Relaxed structures from a DFT study of CHF3 adsorbed on aminated monoclinic HfO2(001), with 3.8 bridging NH2 and 3.8 bridging OH per nm²

They can include metastable forms and reference structures, such as a clean host or a free molecule. Learned potentials proposed many of the starting structures, and made any amorphous part.

A slab (CF3H25Hf32N8O64), relaxed in r2SCAN+rVV10 with the first 40 atoms held:
133
Lattice="10.179 0 0 0 10.3684 0 0 0 29" pbc="T T F"
H 4.284 1.05 5.001
H 9.373 1.047 5
H 4.287 6.232 5
H 9.374 6.232 5.001
H 3.098 2.048 5.49
H 8.188 2.046 5.488
H 3.101 7.231 5.486
H 8.187 7.23 5.488
N 3.767 1.36 5.815
N 8.857 1.359 5.814
N 3.769 6.543 5.813
N 8.856 6.543 5.814
O 4.429 3.962 6.258
O 9.518 3.962 6.258
O 4.428 9.146 6.258
O 9.518 9.146 6.258
H 0.518 0.019 6.366
H 5.608 0.019 6.365
H 0.519 5.203 6.365
H 5.607 5.203 6.369
O 1.145 0.739 6.639
O 6.234 0.739 6.64
O 1.146 5.925 6.638
O 6.234 5.923 6.642
Hf 2.993 4.974 7.156
Hf 8.082 4.974 7.157
Hf 2.992 10.159 7.157
Hf 8.082 10.158 7.157
Hf 5.071 2.413 7.383
Hf 10.161 2.412 7.382
Hf 5.071 7.597 7.383
Hf 10.16 7.596 7.383
O 1.775 3.385 7.637
O 6.864 3.384 7.637
O 1.775 8.568 7.637
O 6.864 8.569 7.637
O 3.574 1.24 8.471
O 8.664 1.239 8.471
O 3.574 6.424 8.47
O 8.663 6.423 8.471
O 4.038 3.897 8.774
O 9.128 3.897 8.774
O 4.039 9.082 8.774
O 9.127 9.081 8.776
O 0.782 1.69 9.327
O 5.872 1.69 9.329
O 0.782 6.874 9.327
O 5.871 6.875 9.328
Hf 2.464 2.775 9.656
Hf 7.554 2.776 9.657
Hf 2.464 7.96 9.656
Hf 7.552 7.961 9.659
Hf 4.7 0.222 10.111
Hf 9.787 0.223 10.11
Hf 4.698 5.407 10.109
Hf 9.786 5.407 10.11
O 1.319 4.299 10.368
O 6.409 4.299 10.369
O 1.321 9.485 10.366
O 6.411 9.484 10.373
O 3.128 1.333 11.048
O 8.217 1.333 11.048
O 3.128 6.517 11.045
O 8.216 6.518 11.047
O 3.623 3.839 11.33
O 8.713 3.839 11.33
O 3.626 9.023 11.33
O 8.714 9.025 11.336
O 0.341 0.87 12.013
O 5.43 0.869 12.018
O 0.338 6.053 12.013
O 5.43 6.054 12.013
Hf 7.146 4.949 12.269
Hf 2.056 4.951 12.265
Hf 2.055 10.131 12.267
Hf 7.151 10.136 12.276
Hf 4.284 2.4 12.721
Hf 9.375 2.4 12.721
Hf 4.293 7.588 12.72
Hf 9.375 7.587 12.724
O 0.891 3.47 13.034
O 5.976 3.47 13.034
O 0.899 8.64 13.023
O 5.989 8.651 13.036
O 2.702 1.276 13.614
O 7.801 1.28 13.616
O 2.714 6.462 13.607
O 7.797 6.463 13.613
O 3.184 3.941 13.9
O 8.274 3.94 13.899
O 3.191 9.124 13.898
O 8.284 9.133 13.915
O 10.052 1.819 14.749
O 10.054 6.993 14.749
O 4.948 1.821 14.752
O 4.963 7.002 14.754
Hf 1.675 2.763 14.977
Hf 6.76 2.759 14.984
Hf 1.681 7.932 14.976
Hf 6.772 7.945 14.992
Hf 3.751 0.208 15.225
Hf 3.754 5.398 15.223
Hf 8.838 5.394 15.227
Hf 8.838 0.224 15.254
O 0.524 4.448 15.694
O 5.61 4.453 15.698
O 0.53 9.623 15.662
O 5.606 9.636 15.686
H 1.152 10.342 15.946
H 1.145 5.168 15.986
H 6.234 5.17 15.99
H 6.229 10.361 15.973
O 2.311 1.224 16.145
O 7.359 1.216 16.127
O 2.314 6.4 16.135
O 7.404 6.406 16.139
N 2.979 3.818 16.558
N 8.068 3.815 16.553
N 2.985 8.997 16.553
N 8.064 9.006 16.567
H 3.658 3.139 16.882
H 8.732 3.122 16.878
H 3.661 8.306 16.856
H 8.733 8.32 16.895
H 2.476 4.148 17.373
H 7.548 4.118 17.368
H 2.443 9.241 17.374
H 7.551 9.321 17.382
F 9.737 1.192 17.773
H 1.532 1.283 18.124
C 0.609 0.969 18.612
F 0.625 10.028 18.891
F 0.359 1.638 19.738

A slab (CF3H25Hf32N8O64), relaxed in r2SCAN+rVV10 with the first 40 atoms held:
133
Lattice="10.179 0 0 0 10.3684 0 0 0 29" pbc="T T F"
H 4.284 1.05 5.001
H 9.373 1.047 5
H 4.287 6.232 5
H 9.374 6.232 5.001
H 3.098 2.048 5.49
H 8.188 2.046 5.488
H 3.101 7.231 5.486
H 8.187 7.23 5.488
N 3.767 1.36 5.815
N 8.857 1.359 5.814
N 3.769 6.543 5.813
N 8.856 6.543 5.814
O 4.429 3.962 6.258
O 9.518 3.962 6.258
O 4.428 9.146 6.258
O 9.518 9.146 6.258
H 0.518 0.019 6.366
H 5.608 0.019 6.365
H 0.519 5.203 6.365
H 5.607 5.203 6.369
O 1.145 0.739 6.639
O 6.234 0.739 6.64
O 1.146 5.925 6.638
O 6.234 5.923 6.642
Hf 2.993 4.974 7.156
Hf 8.082 4.974 7.157
Hf 2.992 10.159 7.157
Hf 8.082 10.158 7.157
Hf 5.071 2.413 7.383
Hf 10.161 2.412 7.382
Hf 5.071 7.597 7.383
Hf 10.16 7.596 7.383
O 1.775 3.385 7.637
O 6.864 3.384 7.637
O 1.775 8.568 7.637
O 6.864 8.569 7.637
O 3.574 1.24 8.471
O 8.664 1.239 8.471
O 3.574 6.424 8.47
O 8.663 6.423 8.471
O 4.039 3.898 8.774
O 9.127 3.897 8.776
O 4.038 9.082 8.774
O 9.128 9.081 8.774
O 0.783 1.69 9.327
O 5.872 1.69 9.328
O 0.782 6.874 9.327
O 5.872 6.874 9.329
Hf 2.464 2.776 9.656
Hf 7.552 2.777 9.658
Hf 2.464 7.96 9.656
Hf 7.553 7.96 9.658
Hf 4.698 0.223 10.109
Hf 9.786 0.224 10.11
Hf 4.7 5.407 10.111
Hf 9.787 5.407 10.11
O 1.321 4.301 10.366
O 6.41 4.3 10.373
O 1.319 9.483 10.368
O 6.409 9.483 10.37
O 3.128 1.333 11.045
O 8.216 1.334 11.047
O 3.128 6.517 11.048
O 8.217 6.518 11.048
O 3.626 3.839 11.33
O 8.714 3.841 11.336
O 3.623 9.024 11.33
O 8.713 9.024 11.331
O 0.338 0.87 12.013
O 5.43 0.87 12.013
O 0.341 6.054 12.013
O 5.43 6.053 12.018
Hf 2.055 4.947 12.267
Hf 7.15 4.952 12.276
Hf 2.055 10.136 12.265
Hf 7.146 10.134 12.269
Hf 4.293 2.404 12.72
Hf 9.375 2.403 12.724
Hf 4.284 7.585 12.72
Hf 9.375 7.584 12.722
O 0.899 3.456 13.023
O 5.988 3.467 13.036
O 0.89 8.654 13.034
O 5.976 8.654 13.034
O 2.714 1.278 13.607
O 7.797 1.279 13.613
O 2.702 6.46 13.614
O 7.801 6.465 13.616
O 3.19 3.94 13.898
O 8.284 3.949 13.916
O 3.184 9.125 13.9
O 8.274 9.125 13.899
O 10.054 1.809 14.749
O 10.052 7.004 14.749
O 4.963 1.818 14.754
O 4.947 7.006 14.752
Hf 1.681 2.748 14.975
Hf 6.772 2.761 14.992
Hf 1.675 7.947 14.977
Hf 6.759 7.943 14.984
Hf 3.753 0.214 15.223
Hf 8.837 0.209 15.228
Hf 3.751 5.392 15.225
Hf 8.837 5.409 15.255
O 0.53 4.439 15.662
O 5.606 4.452 15.686
O 0.523 9.632 15.694
O 5.609 9.638 15.698
H 1.153 5.159 15.944
H 6.229 5.178 15.973
H 1.145 10.352 15.986
H 6.233 10.355 15.99
O 2.314 1.216 16.135
O 7.403 1.222 16.139
O 2.31 6.408 16.145
O 7.358 6.4 16.127
N 2.985 3.813 16.553
N 8.064 3.822 16.567
N 2.978 9.002 16.558
N 8.067 8.999 16.553
H 3.662 3.121 16.855
H 8.733 3.135 16.896
H 3.658 8.324 16.881
H 8.731 8.307 16.879
H 2.443 4.055 17.375
H 7.551 4.137 17.382
H 2.474 9.331 17.373
H 7.546 9.303 17.368
F 9.732 6.376 17.765
H 1.529 6.434 18.116
C 0.6 6.141 18.608
F 0.59 4.835 18.899
F 0.362 6.827 19.727

A slab (CF3H25Hf32N8O64), relaxed in r2SCAN+rVV10 with the first 40 atoms held:
133
Lattice="10.179 0 0 0 10.3684 0 0 0 29" pbc="T T F"
H 4.284 1.05 5.001
H 9.373 1.047 5
H 4.287 6.232 5
H 9.374 6.232 5.001
H 3.098 2.048 5.49
H 8.188 2.046 5.488
H 3.101 7.231 5.486
H 8.187 7.23 5.488
N 3.767 1.36 5.815
N 8.857 1.359 5.814
N 3.769 6.543 5.813
N 8.856 6.543 5.814
O 4.429 3.962 6.258
O 9.518 3.962 6.258
O 4.428 9.146 6.258
O 9.518 9.146 6.258
H 0.518 0.019 6.366
H 5.608 0.019 6.365
H 0.519 5.203 6.365
H 5.607 5.203 6.369
O 1.145 0.739 6.639
O 6.234 0.739 6.64
O 1.146 5.925 6.638
O 6.234 5.923 6.642
Hf 2.993 4.974 7.156
Hf 8.082 4.974 7.157
Hf 2.992 10.159 7.157
Hf 8.082 10.158 7.157
Hf 5.071 2.413 7.383
Hf 10.161 2.412 7.382
Hf 5.071 7.597 7.383
Hf 10.16 7.596 7.383
O 1.775 3.385 7.637
O 6.864 3.384 7.637
O 1.775 8.568 7.637
O 6.864 8.569 7.637
O 3.574 1.24 8.471
O 8.664 1.239 8.471
O 3.574 6.424 8.47
O 8.663 6.423 8.471
O 4.038 3.897 8.774
O 9.128 3.897 8.774
O 4.037 9.082 8.776
O 9.129 9.081 8.774
O 0.783 1.689 9.327
O 5.871 1.69 9.328
O 0.782 6.873 9.327
O 5.871 6.875 9.328
Hf 2.464 2.776 9.657
Hf 7.554 2.775 9.656
Hf 2.463 7.961 9.658
Hf 7.553 7.96 9.656
Hf 4.697 0.223 10.11
Hf 9.789 0.222 10.111
Hf 4.696 5.408 10.11
Hf 9.787 5.407 10.109
O 1.319 4.298 10.37
O 6.409 4.3 10.367
O 1.321 9.483 10.373
O 6.41 9.486 10.366
O 3.127 1.333 11.048
O 8.218 1.333 11.048
O 3.126 6.518 11.047
O 8.217 6.517 11.045
O 3.624 3.839 11.33
O 8.712 3.839 11.33
O 3.625 9.025 11.336
O 8.716 9.023 11.33
O 0.341 0.869 12.017
O 5.43 0.869 12.013
O 0.341 6.055 12.013
O 5.427 6.053 12.013
Hf 2.057 4.949 12.269
Hf 7.145 4.951 12.265
Hf 2.061 10.136 12.276
Hf 7.144 10.132 12.267
Hf 4.285 2.4 12.721
Hf 9.373 2.4 12.721
Hf 4.286 7.587 12.724
Hf 9.382 7.588 12.72
O 0.886 3.47 13.034
O 5.98 3.47 13.034
O 5.989 8.64 13.023
O 0.898 8.651 13.036
O 2.712 1.28 13.616
O 7.791 1.276 13.614
O 2.707 6.463 13.612
O 7.803 6.462 13.607
O 3.184 3.94 13.898
O 8.273 3.941 13.9
O 3.195 9.133 13.916
O 8.28 9.124 13.898
O 4.963 1.819 14.749
O 4.965 6.993 14.749
O 10.037 1.821 14.752
O 10.052 7.002 14.754
Hf 1.67 2.759 14.984
Hf 6.764 2.763 14.977
Hf 1.682 7.944 14.992
Hf 6.77 7.931 14.975
Hf 8.84 0.207 15.225
Hf 3.748 5.393 15.227
Hf 8.843 5.398 15.223
Hf 3.748 0.225 15.255
O 5.613 4.447 15.694
O 0.52 4.453 15.698
O 0.516 9.635 15.687
O 5.62 9.623 15.662
H 6.241 10.343 15.944
H 1.144 5.17 15.99
H 6.234 5.168 15.986
H 1.14 10.361 15.973
O 2.268 1.215 16.127
O 7.4 1.224 16.145
O 2.314 6.406 16.139
O 7.403 6.4 16.135
N 2.978 3.814 16.553
N 8.068 3.818 16.558
N 2.975 9.005 16.567
N 8.074 8.997 16.554
H 3.643 3.122 16.878
H 8.746 3.138 16.882
H 3.645 8.319 16.895
H 8.75 8.306 16.857
H 2.458 4.117 17.368
H 7.563 4.146 17.373
H 7.53 9.24 17.374
H 2.462 9.32 17.382
F 4.639 1.186 17.769
H 6.615 1.244 18.12
C 5.686 0.948 18.61
F 5.678 10.008 18.894
F 5.448 1.627 19.733
